Calculated properties

* layer of atomic N on the ferromagnetic Co(0001) surface, 4.2 N atoms/nm²: RPBE on rescaled rev-vdW-DF2 geometries (remark: the same calculation in rev-vdW-DF2 missed its lab check on pure metals) E_ads per N atom vs. gas-phase NH₃ − (3/2) H₂, negative when exothermic 0.79 eV
* a layer of atomic N on the Al-terminated Al3Ti(110) surface, 5.7 N atoms/nm²: BEEF-vdW on rescaled rev-vdW-DF2 geometries (remark: the same calculation in rev-vdW-DF2 missed its lab check on pure metals) E_ads per N atom vs. gas-phase NH₃ − (3/2) H₂, negative when exothermic -0.30 eV